Simulation summary

Formula & Symmetry & System & Functional & Result \\
\hline
Mg$_4$ZnO$_5$ & #87 & - & hybrid DFT (HSE06) & ΔH$_f$ -2.52 eV per atom \\
Ni2Ir3Ge3 & Pbam & - & DFT (PBEsol) & cell volume per atom 13.6 Å^3/atom \\
La$_4$NiO$_8$ & #65 & - & r2SCAN+U & ΔH$_f$ -3.07 eV per atom \\
Ni$_2$CuAl$_3$ & #65 & neutral vacant Cu site (Va$_{Cu}$), copper-rich environment & DFT (r2SCAN) & formation energy 0.33 eV \\
Th$_2$Ge$_2$SiTe & #35 & - & DFT (r2SCAN) & ΔH$_f$ -0.89 eV per atom \\
Sr2VO4Cl & Pbcm & - & DFT (r2SCAN) & cell volume per atom 17.7 Å^3/atom \\
Li$_3$MgZnAl$_7$Sb$_4$Te$_8$ & #1 & - & r2SCAN+rVV10 & ΔH$_f$ -0.60 eV per atom \\
Na$_6$Ba$_2$SrTe$_6$ & #62 & - & r2SCAN+rVV10 & theoretical VBM–CBM gap 2.53 eV \\
BeAu2O4 & P4/nmm & - & DD-r2SCANH with spin-orbit coupling & theoretical VBM–CBM gap 3.21 eV \\
CaSnF$_6$ & #163 & - & r2SCAN+rVV10 & mass density 3.79 g cm⁻³; energy above the lowest-energy combination of other phases -71 meV/atom; cohesive energy per atom 4.69 eV per atom \\
LaTe$_2$ & #12 & - & DFT (r2SCAN) & magnetic moment 0.00 μB per atom \\
Ti$_3$VC$_3$N & #221 & - & DFT (r2SCAN) & shear modulus G 214 GPa; Young's modulus 515 GPa \\
KNa$_3$GeNb$_2$TeO$_{12}$ & #12 & - & DFT (PBEsol) & magnetic moment 0.00 μB per atom \\
Ba2SrTi2O7 & P4/nmm & - & hybrid DFT (HSE06) & theoretical minimum vertical gap between the valence and conduction bands 3.46 eV; theoretical band gap including spin-orbit coupling 3.36 eV \\
ZnAl$_2$As$_2$Te & #9 & - & HSE06 with spin-orbit coupling where it matters, at 300 K & density of states effective mass of holes calculated with the HSE06 hybrid functional 0.60 mₑ \\
(105) LuTi$_2$N$_2$ surface & #71 & - & DFT (r2SCAN) & workfunction 2.95 eV \\